{"formula": "CdNiPd10", "sg": "C2/m", "xc": "r2SCAN+rVV10", "remark": "doubtful: it includes the strain energy of another functional's geometry", "energy relative to the composition-weighted average of Pd5Ni and Pd5Cd in their C2/m forms [meV per atom]": 2.740}